With r²SCAN+rVV10, we obtain for the etch reaction 1/2 Al2O3(s) + 3 HCl(g) + pyridine(g) → AlCl3(py)(g) + 1.5 H2O(g) (py = pyridine) of bulk Al2O3 (R-3c) an overall energy of reaction per atom etched of -0.30 eV.
With RPBE//r²SCAN+rVV10, we obtain for the reaction Ni* + 2 Cl* + 2 CF3COOH(g) → Ni vacancy + Ni(CF3COO)2(g) + 2 HCl(g) at a top Ni atom (originally bonded to 5 Cl) on NiCl$_{2}$ (10$\bar{1}$4) surface (1.44 nm² supercell) (remark: r2SCAN+rVV10 missed its lab check on which materials etch; another spin state is close in energy) an overall energy of reaction per atom etched of 2.19 eV.
Calculations on the reaction Mg* + 2 F* + TMEDA(g) → Mg vacancy + MgF2(TMEDA)(g) (TMEDA = tetramethylethylenediamine) at a top Mg atom (originally bonded to 5 F) on MgF$_{2}$ (110) surface (1.58 nm² supercell) with HSE06-D3(BJ)//r²SCAN+rVV10 (remark: not checked against measurements) yield an overall energy of reaction per atom etched of 3.73 eV.
With HSE06-D3(BJ)//r²SCAN+rVV10, we obtain for the reaction Hf* + 4 F* + SiCl4(g) → Hf vacancy + HfF3Cl(g) + SiFCl3(g) at a top Hf atom (originally bonded to already come out onto the surface, 6.3 Å from its site, and has 6 F) on fluorinated m-HfO$_{2}$($\bar{1}$11), F areal density 18.3 × 10¹⁴ cm⁻² (after surface restructuring, in a cell of 1.31 nm²) (remark: r2SCAN+rVV10 missed its lab check on which materials etch; the surface has many rebuilt forms, and lower ones may exist; the surface is metastable, as it has a lower form) an overall energy of reaction per atom etched of 2.33 eV.
Calculations on the etch reaction LaF3(s) + Hhfac(g) → LaF2(hfac)(g) + HF(g) of LaF$_{3}$ bulk phase (P-3c1) with RPBE//r²SCAN+rVV10 (remark: only r2SCAN+rVV10 has a lab check's verdict) yield an overall energy of reaction per atom etched of 2.05 eV.
Calculations on the etch reaction ZnF2(s) + CH3OH(g) → ZnF(OCH3)(g) + HF(g) of ZnF$_{2}$ bulk phase (P42/mnm) with ωB97M-V//r²SCAN+rVV10 (remark: only r2SCAN+rVV10 has a lab check's verdict) yield an overall energy of reaction per atom etched of 3.11 eV.
With HSE06-D3(BJ)//r²SCAN+rVV10, we obtain for the reaction Hf* + 4 F* + HCOOH(g) → Hf vacancy + HfF3(HCOO)(g) + HF(g) at a top Hf atom (originally bonded to 6 F) on HfF$_{4}$ (100) surface (1.52 nm² supercell) (remark: r2SCAN+rVV10 missed its lab check on which materials etch) an overall energy of reaction per atom etched of 3.43 eV.
With r²SCAN+rVV10, we obtain for the reaction Al* + 3 F* + H(Me2amd)(g) → AlF2(Me2amd)(g) + HF(g) (Me2amd = N,N'-dimethylacetamidinate) at the added Al atom (originally bonded to 5 F) on α-AlF$_{3}$(01$\bar{1}$2) plus one AlF$_{3}$ unit (1.92 nm² supercell) (remark: this method missed its lab check on which materials etch) an overall energy of reaction per atom etched of 3.10 eV.
With RPBE//r²SCAN+rVV10, we obtain for the etch reaction GaF3(s) + NH3(g) → GaF3(NH3)(g) of GaF$_{3}$ bulk phase (R-3c) (remark: only r2SCAN+rVV10 has a lab check's verdict) an overall energy of reaction per atom etched of -0.16 eV.
With ωB97M-V//r²SCAN+rVV10, we obtain for the etch reaction MgCl2(s) + THF(g) → MgCl2(THF)(g) of MgCl$_{2}$ bulk phase (R-3m) (remark: only r2SCAN+rVV10 has a lab check's verdict) an overall energy of reaction per atom etched of 1.37 eV.
Calculations on the reaction Hf* + 4 F* + 2 SiCl4(g) → Hf vacancy + HfF2Cl2(g) + 2 SiFCl3(g) at a top Hf atom (originally bonded to 6 F) on HfF$_{4}$ (100) surface (1.52 nm² supercell) with HSE06-D3(BJ)//r²SCAN+rVV10 (remark: r2SCAN+rVV10 missed its lab check on which materials etch) yield an overall energy of reaction per atom etched of 2.61 eV.
With HSE06-D3(BJ)//r²SCAN+rVV10, we obtain for the etch reaction 1/2 In2O3(s) + 3 HCl(g) + 2 CH3CN(g) → InCl3(CH3CN)2(g) + 1.5 H2O(g) of In$_{2}$O$_{3}$ bulk phase (Ia-3) (remark: only r2SCAN+rVV10 has a lab check's verdict) an overall energy of reaction per atom etched of -1.68 eV.
Calculations on the etch reaction ZrF4(s) + H(Me2amd)(g) → ZrF3(Me2amd)(g) + HF(g) (Me2amd = N,N'-dimethylacetamidinate) of ZrF$_{4}$ bulk phase (C2/c) with ωB97M-V//r²SCAN+rVV10 (remark: only r2SCAN+rVV10 has a lab check's verdict) yield an overall energy of reaction per atom etched of 2.89 eV.
With r²SCAN+rVV10, we obtain for the etch reaction LiF(s) + HNMe2(g) → Li(NMe2)(g) + HF(g) of bulk LiF (Fm-3m) an overall energy of reaction per atom etched of 4.73 eV.
Calculations on the reaction Sc* + 3 F* + 2 SiCl4(g) → Sc vacancy + ScFCl2(g) + 2 SiFCl3(g) at a top Sc atom (originally bonded to 6 F) on ScF$_{3}$ (100) facet at its site of sixfold coordination (1.62 nm² supercell) with RPBE//r²SCAN+rVV10 (remark: r2SCAN+rVV10 missed its lab check on which materials etch; includes a rearrangement of the surface; the vacancy's form may be peculiar to r2SCAN+rVV10) yield an overall energy of reaction per atom etched of 3.58 eV.
Calculations on the etch reaction InF3(s) + 2 H2(g) → InH2F(g) + 2 HF(g) of bulk InF3 (R-3c) with rev-vdW-DF2//r²SCAN+rVV10 (remark: only r2SCAN+rVV10 has a lab check's verdict) yield an overall energy of reaction per atom etched of 3.44 eV.
With RPBE//r²SCAN+rVV10, we obtain for the etch reaction 1/2 Ga2O3(s) + 3 CF3COOH(g) → Ga(CF3COO)3(g) + 1.5 H2O(g) of Ga$_{2}$O$_{3}$ bulk phase (C2/m) (remark: only r2SCAN+rVV10 has a lab check's verdict) an overall energy of reaction per atom etched of 0.11 eV.
With ωB97M-V//r²SCAN+rVV10, we obtain for the reaction Zn* + 2 F* + NH3(g) → Zn vacancy + ZnF2(NH3)(g) at a top Zn atom (originally bonded to 4 F and 1 O) on fluorinated hexagonal wurtzite (P6_3mc) ZnO(10$\bar{1}$0) with 11.9 F/nm² (1.34 nm² supercell) (remark: not checked against measurements; the surface is metastable, as it has a lower form) an overall energy of reaction per atom etched of 1.74 eV.
With ωB97M-V//r²SCAN+rVV10, we obtain for the reaction Y* + 3 F* + 3 Al(CH3)3(g) → Y vacancy + Y(CH3)3(g) + 3 AlF(CH3)2(g) at a top Y atom (originally bonded to 8 F) on YF$_{3}$ (010) surface (1.66 nm² supercell) (remark: r2SCAN+rVV10 missed its lab check on which materials etch) an overall energy of reaction per atom etched of 8.51 eV.
Calculations on the etch reaction TiO2(s) + 4 HCOOH(g) → Ti(HCOO)4(g) + 2 H2O(g) of TiO$_{2}$ bulk phase (P42/mnm) with rev-vdW-DF2//r²SCAN+rVV10 (remark: only r2SCAN+rVV10 has a lab check's verdict) yield an overall energy of reaction per atom etched of 0.80 eV.
Calculations on the etch reaction CoCl2(s) + 2 H2(g) → CoH2(g) + 2 HCl(g) of CoCl$_{2}$ bulk phase (R-3m) with RPBE//r²SCAN+rVV10 (remark: only r2SCAN+rVV10 has a lab check's verdict) yield an overall energy of reaction per atom etched of 3.83 eV.